HSE12+SOC gives the (0001) surface of Rh3Al4 (R-3m) (20.2 Å film) a calculated band gap of 0.00 eV.
DFT-LDA predicts that a neutral Ni-on-Ge antisite in YNiGe (Pnma) (24-atom cell) has a DOS within ~0.4 eV of EF of 0.649 states/eV per atom.
r²SCAN gives Ca3LaSn12 (P4/mmm) a DOS within ~0.4 eV of EF of 0.426 states/eV per atom.
GGA-PBEsol predicts that the (0 0 1) facet of Tl2CdGeSe4 (I-42m, No. 121) (6.7 Å film) has an ionization energy of 5.33 eV.
HSE06+D3 predicts that a freestanding sheet of PtSSe (Cm, No. 8) (1 layer) has a mean nearest-neighbour (NN) spacing of 2.422 Å, a vertical height h between the lowest and highest atoms of 2.544 Å, a lattice parameter a of 3.592 Å and a b lattice parameter of 6.223 Å.
GGA-PBEsol predicts that neutral interstitial N (N_i) in indium gallium nitride In3Ga2N5 (R3m, No. 160) (30-atom cell, from the pure elements) has a defect formation energy of 2.94 eV.
GFN1-xTB (tight binding) predicts that PbBi2Te2Se2 (P2/m, No. 10) has a mean atomic volume of 27.9 Å³ per atom.
PET-MAD-S 1.6 (machine-learned potential) predicts that the (0 1 0) facet of titanium gallium fluoride TiGa2F8 (C2/m, No. 12) (10.3 Å film) has a surface energy γ of 0.40 J/m².
DFT-LDA gives the (1 1 0) facet of Cu2ZnGeS2Se2 (Pmn2_1, No. 31) (10.0 Å film) an electron affinity of 4.24 eV.
r2SCAN+rVV10 predicts that Co substituting for Ti in TiF3 (Pm-3m) (1 in 8) (remark: doubtful: the run may have ended in a false, metastable or unconverged electronic or spin state) has a DOS within ~0.4 eV of EF of 0.473 states/eV per atom, a spin polarization near the Fermi level of 45.29 %, a net spin magnetic moment per cell of 8.369 μ_B and a largest local magnetic moment (spin contribution) of 2.535 μ_B.
r²SCAN gives a Ge-on-In substitution (Ge_In) in intermetallic Pd3In (Pm-3m, No. 221) (1 in 8) a DOS within ~0.4 eV of EF of 0.689 states/eV per atom.
AM05 predicts that Pb substituting for Sn in Y4SnBi2 (I-42d) (1 in 4) has a DOS within ~0.4 eV of EF of 0.877 states/eV per atom.